{"formula": "clean Ir(111)", "case": "surface Ir atom (bonded to 9 Ir, and to Cl and Hf of the adsorbate; 0.1 Å above the adsorbate-free surface's top heavy atom) beside the adsorbed product of the step HfCl4 → HfCl3* + Cl*, adsorption density 0.98 nm⁻²", "xc": "RPBE ΔSCF on r2SCAN+rVV10 geometries", "remark": "its lab check passed, but had no case like this; the product may have lower forms", "core-level Ir 4f7/2 binding energy (from the Fermi level, calibrated to one measured line) [eV]": 60.46, "core-level Ir 4f7/2 binding-energy shift (relative to the substrate's own line) [eV]": -0.34}